InAsO4 (Cmcm), neutral As vacancy, 36-atom cell by PBEsol+D3 → M_tot per cell 1 μ_B, maximum atom-resolved spin moment 0.384 μ_B
ScZnCrO4 (Imma), neutral Zn-on-Cr antisite, 28-atom cell by PBEsol (remark: doubtful: the moment doesn't fit the electron count, so bands are partly filled on this k-mesh) → M_tot per cell 2.653 μ_B, maximum atom-resolved spin moment 2.279 μ_B
tribarium silicate (Ba3SiO5) (I4/mcm, #140), Lu_Ba defect (8-fold site), on 1 of 12 sublattice sites by r2SCAN → M_tot per cell 1 μ_B, maximum atom-resolved spin moment 0.113 μ_B
B2 PdIn, Fe_Pd defect, on 1 of 16 sublattice sites by PBEsol (remark: doubtful) → M_tot per cell 1.731 μ_B
Cr1 O5 P1 (Cc, #9), Va_P (q = 0) defect, 28 atoms per supercell by WC → M_tot per cell 1 μ_B, maximum atom-resolved spin moment 0.388 μ_B
Ag1 Cl6 Cr1 Rb2 (Fm-3m, #225), Va_Ag (q = 0) defect, 40 atoms per supercell by r2SCAN → M_tot per cell 11 μ_B, maximum atom-resolved spin moment 2.853 μ_B
Sr3Bi2 (R-3c), Sn substituting for Bi, 1 in 12 by vdW-DF2 → M_tot per cell 1 μ_B, maximum atom-resolved spin moment 0.215 μ_B
ordered In0.5Ga0.5S0.5Te0.5 (Pm, #6), Bi_Te defect (4-fold site), on 1 of 8 sublattice sites by SCAN+rVV10 (remark: doubtful: the moment doesn't fit the electron count, so bands are partly filled on this k-mesh) → M_tot per cell 0.762 μ_B, maximum atom-resolved spin moment 0.082 μ_B